First-principles data

crystal & system & theory & remark & mean H-O ICOHP (added H bonded to 1 O) [eV] & mean H-O bond order ICOBI (added H bonded to 1 O) \\
\hline
rearranged form of fluorinated α-Al2O3(1-102), with terminal F and bridging F, after adsorbing 1.6 HF per nm² & 1.22 nm² cell & r2SCAN+rVV10 & a rebuilt layer, which a real surface needn't reach; from a provisional projection & -9.42 & 0.78 \\